{"compound": "NiPt2W", "system": "(100) slab, ~10 Å thick ({110} of the parent tetragonal lattice), outermost Ni replaced by Co", "method": "r²SCAN", "magnetization M [μ_B/atom]": 0.17}
{"compound": "IrGe2", "space_group": "Fm-3m", "system": "(110) surface, 4.2 Å film", "method": "LDA", "workfunction [eV]": 4.60}
{"compound": "InNb4Se4Te4", "space_group": "F-43m, No. 216", "method": "GGA-PBEsol", "remark": "without LO-TO splitting", "ω_max(Γ) [1/cm]": 281}
{"compound": "BrIS2Sc2", "space_group": "Pmm2, No. 25", "method": "rVV10", "volume [Å³/atom]": 27.6}
{"compound": "Ni3Rh (111)", "space_group": "Pm-3m, No. 221", "system": "6.2 Å thick film", "method": "r²SCAN+rVV10", "remark": "doubtful", "orbital part of the moment on the most strongly magnetic element [μ_B]": 0.073}
{"compound": "chalcopyrite zinc tin phosphide", "space_group": "I-42d, No. 122", "system": "Zr at the Sn position, 1/8 substitution", "measured": "undoped ZnSnP2 (I-42d): band gap 1.66 eV", "method": "GGA-PBEsol", "computed largest energy gap near the Fermi level [eV]": 0.879, "computed ε(lowest unoccupied) − ε(highest occupied) [eV]": 0.879}
{"compound": "GaAlBAs3", "space_group": "Pm", "method": "PET-OMat-S (machine-learned potential)", "incompressibility [GPa]": 77}
{"compound": "Cu3Ag3O2", "space_group": "P1", "method": "r²SCAN+D4", "average DOS within approximately ±0.4 eV of the Fermi level [states/eV per atom]": 0.259}
{"compound": "Au5Sn", "space_group": "R32, No. 155", "system": "Pb at the Sn position, 1/4 substitution", "method": "HSE", "average DOS within approximately ±0.4 eV of the Fermi level [states/eV per atom]": 0.222}
{"compound": "Fe4Si3Ti", "space_group": "P4/mmm, No. 123", "system": "Sn at the Si position (site 1 of 3), 1/12 substitution", "method": "mBEEF", "remark": "doubtful: it includes the strain energy of another functional's geometry", "substitution energy [eV]": 2.86}
{"compound": "N8Ti3Zr5", "space_group": "P4/mmm, No. 123", "method": "LDA", "average DOS within approximately ±0.4 eV of the Fermi level [states/eV per atom]": 0.381}
{"compound": "InGaAlAs3", "space_group": "P3m1", "system": "neutral As vacancy (next to 3 Al and 1 In), 24-atom cell", "method": "HSE", "remark": "doubtful", "net magnetic moment of the simulation cell (spin only) [μ_B]": 0.500, "maximum site-projected spin moment [μ_B]": 0.033}
{"compound": "C4NbTa4", "space_group": "I4/m, No. 87", "system": "S at the C position, 1/16 substitution", "method": "r²SCAN+rVV10", "substitution energy [eV]": 1.53}
{"compound": "Cl2Mn2S", "space_group": "C2/m, No. 12", "system": "neutral S vacancy, 30-atom simulation cell", "method": "optB88-vdW", "net magnetic moment of the simulation cell (spin only) [μ_B]": 0.000, "maximum site-projected spin moment [μ_B]": 4.451}
{"compound": "NbNi2", "space_group": "P63/mmc", "system": "(10-10) surface, 4.1 Å film", "method": "HSE", "remark": "doubtful: it includes the strain energy of another functional's geometry", "γ_surf [J/m^2]": 2.22}
{"compound": "Ba2OsHO6", "space_group": "Cm", "method": "HSE", "remark": "not the ground state; doubtful", "computed largest energy gap near the Fermi level [eV]": 1.368}